Simulation summary

1. amorphous SiO$_2$ with 4.1 OH/nm², reaction O-H* + WF6 → O-WF5* + HF at a full inhibitor layer of acetic acid (bound by AcOH + OH* → C2H3O2* + H2O; 3.4 per nm²), less one molecule per cell,, 1.45 nm² periodic slab model: HSE06-D3(BJ)//r2SCAN+rVV10 (remark: not checked against measurements; one patch of a glass that a learned potential made; the slab has a lower form) transition-state energy (relative to the separated reactants) 0.54 eV, activation barrier (from the adsorbed state) 0.96 eV, shift of the transition-state energy by the inhibitor (inhibited less uninhibited surface, each at its best site) 0.45 eV, reaction energy (from the separated reactants to the adsorbed products) -0.61 eV, reaction energy (from the separated reactants to the separated products) -0.20 eV